Computed values

Within HSE, orthorhombic HMnNiO3 (space group #36) is found to have a computed max. energy gap near EF of 3.462 eV, a computed energy gap between occupied and unoccupied states of 3.462 eV and a max. atomic spin moment ms of 3.736 μB.